Simulation summary

4H-SiC, Mn-for-C substitution, 4H, C(k) site, charge state +2, 3 unpaired electrons, off-center Mn resembling an interstitial-vacancy pair, free-carrier scattering neglected, defect concentration 1×10²⁰ cm⁻³, directionally averaged | r²SCAN + T-matrix and Boltzmann transport (remark: this method missed its lab check on dopants that give free carriers; the defect's scattering is probably a little low; leaves out scattering by the defect's spin or reorientation) | lattice thermal conductivity at 300 K (with only the defect's force-constant change): 169 W/(m K)